Computed values

diamond-cubic Ge, at 1 GPa; r2SCAN; calculated smallest direct gap 0.488 eV
TlTeH (#2), -0.8% biaxial strain in the (100) plane; HSE06; calculated smallest direct gap 0.735 eV